1. Ga2Al3P2As3 (Cm): HSE06@PBE calculated minimum vertical band gap 2.175 eV